DFT results

crystal	space group	functional	vibrational free energy (50 K) [meV/atom]	vibrational free energy (100 K) [meV/atom]	vibrational free energy (200 K) [meV/atom]	vibrational free energy (298 K) [meV/atom]	vibrational free energy (600 K) [meV/atom]	vibrational free energy (1000 K) [meV/atom]
Ag2AlBSe4	I-4	r2SCAN	36	31	9	-22	-161	-403
MoGe2 (molybdenum germanide)	Pnma	r2SCAN	37	36	22	-2	-118	-330
ScInO3 (scandium indium oxide)	R-3	r2SCAN	64	63	55	40	-44	-211
3R-AgRhO2	-	r2SCAN	64	62	51	32	-60	-238
SrMnSi2O6	C2/c	r²SCAN+U	82	81	73	59	-19	-174
Cs4Mn2PdF12 (cesium manganese palladium fluoride)	I41/amd	r²SCAN+U	40	35	16	-14	-145	-376
Ba5LaO6	C2/m	r2SCAN	32	28	8	-22	-157	-394
BaZn2(AsO4)2	R-3	r2SCAN	66	64	53	34	-60	-239
Sc2CF2	P-3m1	r²SCAN+rVV10	61	60	53	37	-47	-216
perovskite DyVO3	-	r²SCAN+U	65	64	56	40	-45	-213
ZrSiTe4	Cmc21	r²SCAN+rVV10	26	20	-4	-39	-189	-449
potarite (PdHg)	P4/mmm	r2SCAN	17	9	-21	-64	-238	-529
phenakite-type BeP2N4	-	r2SCAN	122	122	120	114	71	-33
Mn4GaAl	P-1	r2SCAN	34	31	15	-11	-136	-360
CaMnSn	P4/nmm	r2SCAN	25	21	-1	-34	-180	-432
Ca5FeO6 (calcium iron oxide)	C2/m	r²SCAN+U	54	53	45	27	-64	-243
MgCdS2 (magnesium cadmium sulfide)	P-4m2	r2SCAN	38	35	17	-10	-134	-358
BaSn3O4 (barium tin oxide)	P-62c	r2SCAN	46	42	26	0.0	-119	-333
L12 VRh3	-	r2SCAN	33	30	14	-12	-137	-362
TbBS3	Pna21	r2SCAN	55	53	38	16	-92	-292
LiV(PO4)F	P-1	r²SCAN+U	85	84	78	65	-8	-156
Sr3Mn2O6 (strontium manganese oxide)	I4/mmm	r²SCAN+U	55	54	43	24	-72	-256
NaLuS2 (sodium lutetium sulfide)	R-3m	r2SCAN	34	30	13	-15	-142	-371
Cu(AsF6)F	Imma	r2SCAN	60	57	44	23	-78	-268